Calculated properties

crystal, system, method, remark, result
"Cd-substituted InP (F-43m, 1.56% Cd occupancy on the In site, 3.1×10²⁰ cm⁻³)", "periodic array of neutral dopants, at the undoped r2SCAN+rVV10 lattice, no spin-orbit coupling", r2SCAN meta-GGA, not checked against measurements, "band velocity at E_F normalised to the undoped value after correction for band folding by the dopant array 0.96; spectral weight of the unfolded band at the Fermi surface 92 %; Cd character of the band at the Fermi surface 2.0 %; projected weight of the undoped band on the atom to be replaced, at the Fermi surface 0.4 %"
"Si3Ge:In (P-4m2, [In] = 2.5×10²⁰ cm⁻³, 0.694% of Si sites)", "ordered alloy, periodic array of neutral dopants, site beside 2 Si and 2 Ge, at the undoped r2SCAN lattice, site symmetry mm2, no spin-orbit coupling", TASK on r2SCAN geometries, "not checked against measurements; another form is close in energy, and other methods may prefer it", "band velocity at E_F normalised to the undoped value after correction for band folding by the dopant array 0.95; spectral weight of the unfolded band at the Fermi surface 84 %; In character of the band at the Fermi surface 4.0 %; projected weight of the undoped band on the atom to be replaced, at the Fermi surface 0.5 %"
"As-doped 4H-SiC (P6₃mc, 1.0×10²¹ cm⁻³, 2.08% of C sites substituted)", "periodic array of neutral dopants, site beside 4 Si (hexagonal), at the undoped r2SCAN lattice, site symmetry 3m, no spin-orbit coupling", LAK on r2SCAN geometries, "not checked against measurements; another form is close in energy, and other methods may prefer it", "band velocity at E_F normalised to the undoped value after correction for band folding by the dopant array 0.97; spectral weight of the unfolded band at the Fermi surface 95 %; As character of the band at the Fermi surface 2.4 %; projected weight of the undoped band on the atom to be replaced, at the Fermi surface 0.4 %"
GaAs (space group F-43m) doped with Be to 1.4×10²¹ cm⁻³ (6.25% substitution of Ga), "periodic array of neutral dopants, at the undoped r2SCAN lattice, no spin-orbit coupling", HSE06 on r2SCAN geometries, not checked against measurements, "band velocity at E_F normalised to the undoped value after correction for band folding by the dopant array 0.99; spectral weight of the unfolded band at the Fermi surface 98 %; Be character of the band at the Fermi surface 1.5 %; projected weight of the undoped band on the atom to be replaced, at the Fermi surface 1.8 %"
3C-SiC (F-43m) with As on 3.7% of the Si sites (1.8×10²¹ cm⁻³), "periodic array of neutral dopants, at the undoped r2SCAN lattice, no spin-orbit coupling", HSE06 on r2SCAN geometries, not checked against measurements, "band velocity at E_F normalised to the undoped value after correction for band folding by the dopant array 1.01; spectral weight of the unfolded band at the Fermi surface 99 %; As character of the band at the Fermi surface 4.6 %; projected weight of the undoped band on the atom to be replaced, at the Fermi surface 2.5 %"
InAs (space group F-43m) doped with Mg to 1.1×10²¹ cm⁻³ (6.25% substitution of In), "periodic array of neutral dopants, at the undoped r2SCAN+rVV10 lattice, no spin-orbit coupling", r2SCAN meta-GGA, not checked against measurements, "band velocity at E_F normalised to the undoped value after correction for band folding by the dopant array 0.94; spectral weight of the unfolded band at the Fermi surface 97 %; Mg character of the band at the Fermi surface 0.7 %; projected weight of the undoped band on the atom to be replaced, at the Fermi surface 1.7 %"
"In-substituted SiGe (F-43m, 3.12% In occupancy on the Ge site, 7.3×10²⁰ cm⁻³)", "ordered alloy, periodic array of neutral dopants, at the undoped r2SCAN lattice, no spin-orbit coupling", HSE06 on r2SCAN geometries, not checked against measurements, "band velocity at E_F normalised to the undoped value after correction for band folding by the dopant array 0.99; spectral weight of the unfolded band at the Fermi surface 82 %; In character of the band at the Fermi surface 6.9 %; projected weight of the undoped band on the atom to be replaced, at the Fermi surface 1.9 %"
"Si3Ge:C (P-4m2, [C] = 7.5×10²⁰ cm⁻³, 2.08% of Si sites)", "ordered alloy, periodic array of neutral dopants, site beside 4 Si, at the undoped r2SCAN lattice, site symmetry -42m, no spin-orbit coupling", HSE06 on r2SCAN geometries, "not checked against measurements; another form is close in energy, and other methods may prefer it", "doped-to-undoped conduction band velocity ratio at the filling level for one electron per dopant, corrected for supercell band folding 0.96; spectral weight of the unfolded conduction band at the level corresponding to one electron per dopant 94 %; C-derived fraction of the conduction band (CB) at the nominal Fermi level for one electron per impurity 1.5 %; projected weight of the undoped conduction band on the atom to be replaced, at the level one electron per dopant would reach 1.5 %"
InGaZnO4 (R3m) with W on 11.1% of the In sites (1.4×10²¹ cm⁻³), "crystal with Ga and Zn in separate layers, periodic array of neutral dopants, at the undoped r2SCAN lattice, site symmetry m, no spin-orbit coupling", LAK on r2SCAN geometries, "not checked against measurements; the mass is rough, as the band is strongly mixed; dopant states pin the Fermi level, so the carrier count is an estimate", "band velocity relative to the undoped band's (corrected for the array's band folding, conduction band, at the level that 0.5 electrons per dopant would reach) 0.89"
InAs (space group F-43m) doped with S to 1.1×10²¹ cm⁻³ (6.25% substitution of As), "periodic array of neutral dopants, at the undoped r2SCAN+rVV10 lattice, no spin-orbit coupling", HSE06 on r2SCAN geometries, not checked against measurements, "band velocity at E_F normalised to the undoped value after correction for band folding by the dopant array 1; spectral weight of the unfolded band at the Fermi surface 90 %; S character of the band at the Fermi surface 4.8 %; projected weight of the undoped band on the atom to be replaced, at the Fermi surface 3.0 %"
Ge (Fd-3m) with Te on 3.12% of the Ge sites (1.4×10²¹ cm⁻³), "periodic array of neutral dopants, at the undoped r2SCAN lattice, no spin-orbit coupling, conduction band edge taken at L", HSE06 on r2SCAN geometries, not checked against measurements, "band velocity at E_F normalised to the undoped value after correction for band folding by the dopant array 1.02; spectral weight of the unfolded band at the Fermi surface 71 %; Te character of the band at the Fermi surface 12 %; projected weight of the undoped band on the atom to be replaced, at the Fermi surface 3.1 %"
2H-phase WSe2 (P63/mmc) with 2% Nb-for-W substitution (dopant concentration 3.2×10²⁰ cm⁻³), "bulk layered crystal, periodic array of neutral dopants, at the undoped r2SCAN+rVV10 lattice, no spin-orbit coupling", TASK on r2SCAN+rVV10 geometries, not checked against measurements, "band velocity at E_F normalised to the undoped value after correction for band folding by the dopant array 0.98; spectral weight of the unfolded band at the Fermi surface 82 %; Nb character of the band at the Fermi surface 5.4 %; projected weight of the undoped band on the atom to be replaced, at the Fermi surface 1.4 %"
"zinc-blende SiC (3C, F-43m) containing 7.6×10²⁰ Al atoms/cm³ in place of 1.56% of the Si atoms", "periodic array of neutral dopants, at the undoped r2SCAN lattice, no spin-orbit coupling", TASK on r2SCAN geometries, not checked against measurements, "band velocity at E_F normalised to the undoped value after correction for band folding by the dopant array 0.91; spectral weight of the unfolded band at the Fermi surface 86 %; Al character of the band at the Fermi surface 1.9 %; projected weight of the undoped band on the atom to be replaced, at the Fermi surface 0.4 %"
InGaZnO4 (R3m) with Hf on 6.25% of the Ga sites (7.7×10²⁰ cm⁻³), "crystal with Ga and Zn in separate layers, periodic array of neutral dopants, at the undoped r2SCAN lattice, no spin-orbit coupling", TASK on r2SCAN geometries, not checked against measurements, "band velocity at E_F normalised to the undoped value after correction for band folding by the dopant array 0.99; spectral weight of the unfolded band at the Fermi surface 99 %; Hf character of the band at the Fermi surface 0.6 %; projected weight of the undoped band on the atom to be replaced, at the Fermi surface 1.1 %"
"Sn-doped 4H-SiC (P6₃mc, 1.3×10²¹ cm⁻³, 2.78% of C sites substituted)", "periodic array of neutral dopants, site beside 4 Si (hexagonal), at the undoped r2SCAN lattice, site symmetry 3m, no spin-orbit coupling", HSE06 on r2SCAN geometries, "not checked against measurements; another form is close in energy, and other methods may prefer it", "doped-to-undoped conduction band velocity ratio at the filling level for one electron per dopant, corrected for supercell band folding 0.99; spectral weight of the unfolded conduction band at the level corresponding to one electron per dopant 84 %; Sn-derived fraction of the conduction band (CB) at the nominal Fermi level for one electron per impurity 4.5 %; projected weight of the undoped conduction band on the atom to be replaced, at the level one electron per dopant would reach 0.7 %"
InAs (F-43m) with Cd on 3.12% of the In sites (5.6×10²⁰ cm⁻³), "periodic array of neutral dopants, at the undoped r2SCAN+rVV10 lattice, no spin-orbit coupling", TASK on r2SCAN geometries, not checked against measurements, "band velocity at E_F normalised to the undoped value after correction for band folding by the dopant array 0.99; spectral weight of the unfolded band at the Fermi surface 94 %; Cd character of the band at the Fermi surface 2.5 %; projected weight of the undoped band on the atom to be replaced, at the Fermi surface 0.8 %"
2H-phase MoS2 (P63/mmc) with 2.08% P-for-S substitution (dopant concentration 7.7×10²⁰ cm⁻³), "bulk layered crystal, periodic array of neutral dopants, at the undoped r2SCAN+rVV10 lattice, no spin-orbit coupling", HSE06 on r2SCAN+rVV10 geometries, not checked against measurements, "band velocity at E_F normalised to the undoped value after correction for band folding by the dopant array 1; spectral weight of the unfolded band at the Fermi surface 81 %; P character of the band at the Fermi surface 6.9 %; projected weight of the undoped band on the atom to be replaced, at the Fermi surface 0.7 %"
SiGe (space group F-43m) doped with Pb to 1.5×10²¹ cm⁻³ (6.25% substitution of Ge), "ordered alloy, periodic array of neutral dopants, at the undoped r2SCAN lattice, no spin-orbit coupling", TASK on r2SCAN geometries, not checked against measurements, "doped-to-undoped conduction band velocity ratio at the filling level for one electron per dopant, corrected for supercell band folding 1.01; spectral weight of the unfolded conduction band at the level corresponding to one electron per dopant 94 %; Pb-derived fraction of the conduction band (CB) at the nominal Fermi level for one electron per impurity 4.5 %; projected weight of the undoped conduction band on the atom to be replaced, at the level one electron per dopant would reach 3.2 %"
"1.85 at.% P-substituted Ge (Fd-3m, impurity density 8.1×10²⁰ cm⁻³)", "periodic array of neutral dopants, at the undoped r2SCAN lattice, no spin-orbit coupling, conduction band edge taken at L", r2SCAN meta-GGA, not checked against measurements, "band velocity at E_F normalised to the undoped value after correction for band folding by the dopant array 0.96; spectral weight of the unfolded band at the Fermi surface 89 %; P character of the band at the Fermi surface 7.3 %; projected weight of the undoped band on the atom to be replaced, at the Fermi surface 1.9 %"
"0.463 at.% Sn-substituted Si (Fd-3m, impurity density 2.3×10²⁰ cm⁻³)", "periodic array of neutral dopants, at the undoped r2SCAN lattice, no spin-orbit coupling", r2SCAN meta-GGA, not checked against measurements, "doped-to-undoped conduction band velocity ratio at the filling level for one electron per dopant, corrected for supercell band folding 0.99; spectral weight of the unfolded conduction band at the level corresponding to one electron per dopant 99 %; Sn-derived fraction of the conduction band (CB) at the nominal Fermi level for one electron per impurity 0.7 %; projected weight of the undoped conduction band on the atom to be replaced, at the level one electron per dopant would reach 0.5 %"
SiGe (space group F-43m) doped with P to 1.5×10²¹ cm⁻³ (6.25% substitution of Si), "ordered alloy, periodic array of neutral dopants, at the undoped r2SCAN lattice, no spin-orbit coupling", LAK on r2SCAN geometries, not checked against measurements, "band velocity at E_F normalised to the undoped value after correction for band folding by the dopant array 0.96; spectral weight of the unfolded band at the Fermi surface 85 %; P character of the band at the Fermi surface 9.0 %; projected weight of the undoped band on the atom to be replaced, at the Fermi surface 3.0 %"
"Ge-doped GaN (P63mc, 2.78% of Ga sites substituted, 1.2×10²¹ cm⁻³)", "periodic array of neutral dopants, at the undoped r2SCAN lattice, no spin-orbit coupling", r2SCAN meta-GGA, not checked against measurements, "band velocity at E_F normalised to the undoped value after correction for band folding by the dopant array 1; spectral weight of the unfolded band at the Fermi surface 96 %; Ge character of the band at the Fermi surface 3.0 %; projected weight of the undoped band on the atom to be replaced, at the Fermi surface 1.0 %"
SnO2 (P42/mnm) heavily doped with Cl to 1.1×10²¹ cm⁻³ (2.08% substitution of O), "periodic array of neutral dopants, at the undoped r2SCAN lattice, site symmetry mm2, no spin-orbit coupling", LAK on r2SCAN geometries, "not checked against measurements; another form is close in energy, and other methods may prefer it", "band velocity at E_F normalised to the undoped value after correction for band folding by the dopant array 1; spectral weight of the unfolded band at the Fermi surface 97 %; Cl character of the band at the Fermi surface 1.3 %; projected weight of the undoped band on the atom to be replaced, at the Fermi surface 0.9 %"
β-Ga2O3 (C2/m) with Sn on 4.17% of the Ga sites (1.6×10²¹ cm⁻³), "periodic array of neutral dopants, site beside 6 O, at the undoped r2SCAN lattice, site symmetry m, no spin-orbit coupling", LAK on r2SCAN geometries, not checked against measurements, "band velocity at E_F normalised to the undoped value after correction for band folding by the dopant array 1; spectral weight of the unfolded band at the Fermi surface 96 %; Sn character of the band at the Fermi surface 6.3 %; projected weight of the undoped band on the atom to be replaced, at the Fermi surface 2.1 %"